First-principles data

With GGA-PBEsol, we obtain for tetragonal ordered Sr5Mg0.5Cd0.5 (I4/mmm) an average DOS within approximately ±0.4 eV of the Fermi level of 1.232 states/eV per atom, a GH of 8.38 GPa, an isotropic Young's modulus in the Voigt–Reuss–Hill (VRH) scheme of 21.13 GPa, an elastic stiffness coefficient c11 of 24.63 GPa, an elastic stiffness coefficient c12 of 8.54 GPa and an elastic stiffness coefficient c13 of 12.17 GPa. Calculations on trigonal Al2Pt2LaSc (P-3m1) (8 GPa) with HSE yield a calculated band gap Eg of 0.0 eV. With rVV10, we obtain for Bi2Sb2S3Te3 (R-3m) (+4.5% shear strain between [1-100] and [0001]) a calculated band gap Eg of 0.0 eV. With vdW-DF2, we obtain for tetragonal CoPt2Ni (P4/mmm) (remark: doubtful: it includes the strain energy of another functional's geometry) a mixing enthalpy with respect to Pm-3m Ni3Co and Pm-3m Pt3Co of -51.41 meV atom⁻¹. Calculations on monoclinic potassium ozonide (P21) with HSE12 (remark: doubtful: differences from other cells or methods may come from unequal k-meshes, smearings or other settings; without LO-TO splitting) yield an ω_max(Γ) of 1170 1/cm. Calculations on tetragonal calcium silicon nitride (I-42d) with SCAN yield an E_f of -1.5 eV per atom. With r²SCAN, we obtain for Ni7Cu (Fm-3m) (on the lattice of Ni7Ag) a lowest ω_opt(Γ) (< 0 if imaginary) of 127.4 1/cm. Calculations on rhombohedral MoWS3Se (R3m) with OFR2 yield a calculated band gap Eg of 1.0 eV.